Computed values

We ran transition-state theory on HSE06-D3(BJ)//r²SCAN+rVV10 on the reaction SiHCl3 → SiHCl2* + Cl* (opening one of the surface's Si-O bonds) on amorphous SiO2 after drying, with exposed, strained Si and a free OH coverage of 1.4 per nm² (1.45 nm² cell, gas at 10 Pa) (remark: r2SCAN+rVV10 missed its lab check on sticking probabilities; one patch of a glass that a learned potential made; the product can fall back, so it assumes a further step that takes 1 s; the slab has a lower form) and found that its log10 of the net rate per site in s⁻¹ at 150 °C, ignoring competing reactions is 2.2, its log10 of the net rate per site in s⁻¹ at 250 °C, ignoring competing reactions is 0.3, its log10 of the net rate per site in s⁻¹ at 350 °C, ignoring competing reactions is -1.8 and its log10 of the net rate per site in s⁻¹ at 450 °C, ignoring competing reactions is -3.3.